DFT results

Calculations on a vacancy of O in monoclinic ZrO2 in P21/c (charge -1, spin 1/2, on the O site with 4 Zr at a mean 2.21 Å, about C1 symmetry, nucleus: Zr with 7 O at 2.05 to 2.29 Å, 5.81 Å from the atom with the most spin) with r2SCAN on HSE06 geometries (remark: hardly checked against measurements for such a metal; much of the isotropic part may be the PAW potential's error; the isotropic part is numerically unsure by about 3 MHz; the orbital term is left out, and may be large; the isotropic part lacks core polarization; in a test radical the isotropic part was over 25% off the all-electron value) yield an isotropic ⁹¹Zr hyperfine coupling a of -8.58 MHz.